Simulation summary

When the gas-phase electron-impact dissociative ionization e + CH₂FCHF₂ → CHF₂CHF⁺ + H + 2e (parent molecule: 1,1,2-trifluoroethane) is calculated with r2SCAN-D4//ωB97X-D3(BJ), the thermochemical threshold energy at 0 K is 13.44 eV.

When the gas-phase ion-pair formation e⁻ + InH2(OSiMe3) → InH(OSiMe3)⁺ + H⁻ + e⁻ is calculated with r2SCAN-D4//ωB97X-D3(BJ) (remark: not checked against measurements), the thermochemical threshold energy at 0 K is 8.91 eV.